First-principles data

DFT (PBE) gives B2 LaZn a density of states within about 0.4 eV of the Fermi level of 0.970 states/eV per atom, a Drude plasma energy (mean over directions) of 4.738 eV and a resistivity times mean free path, ρλ (mean over directions) of 11.58 10⁻¹⁶ Ω m².